DFT results

At the r²SCAN level, an In atom (bonded to 6 O; 2.77 Å from the defect) at interstitial H (charge +1; as a hydroxyl; nearest metals Ga at 2.3 Å, Ga at 2.7 Å, In at 2.8 Å, Zn at 2.9 Å and In at 3.0 Å) in amorphous InGaZnO4 (cooled at 3 K/ps) (remark: not checked against measurements; a learned potential made the glass; includes a lasting rearrangement of the glass; without the cell's charged background, about 0.2 eV higher per unit of positive charge; with the core hole its sign may differ) shows an initial-state In 1s binding-energy shift (relative to its element's mean in the defect-free film) of 0.04 eV and an initial-state In 1s binding-energy shift (relative to the same atom without the defect) of 0.29 eV.